First-principles data

PBE predicts that a neutral Si antisite on the Pt site (SiPt) in orthorhombic PtNiSi₂ (#31) (32-atom cell, from the pure elements) has a formation energy of 3.02 eV.
r2SCAN predicts that a neutral Co-on-Pt antisite in Co3PtGeSi3 (R3) (32-atom cell, from the pure elements) has a formation energy of -0.55 eV.
optB88-vdW gives a neutral Se monovacancy (VSe) (next to 3 Ti) in hexagonal TiMoSe₄ (#187) (24-atom cell, from the pure elements) (remark: doubtful: it includes the strain energy of another functional's geometry) a formation energy of 1.51 eV.
PBE gives a neutral Te antisite on the Hg site (TeHg) in tetragonal Cd₂HgZnTe₄ (#82) (40-atom cell, from the pure elements) a formation energy of 1.52 eV.
r2SCAN gives a neutral Sr monovacancy (VSr) in trigonal SrGa₂H₂ (#164) (40-atom cell, from the pure elements) (remark: doubtful) a formation energy of 3.62 eV.
MACE-MPA-0 (machine-learned potential) predicts that a neutral Ge monovacancy (VGe) (site 4 of 6) in rhombohedral ordered Sn₀.₁Ge₀.₆Si₀.₃ (#160) (30-atom cell, from the pure elements) has a formation energy of 2.28 eV.
PBE gives a neutral H interstitial (Hᵢ) in 2H-carborundum (48-atom cell, Si-rich) (remark: doubtful: it includes the strain energy of another functional's geometry) a formation energy of 2.82 eV.
SevenNet-0 (machine-learned potential) gives a neutral Li interstitial (Liᵢ) in monoclinic YScAl₄N₆ (#8) (36-atom cell, from the pure elements) a formation energy of 1.31 eV.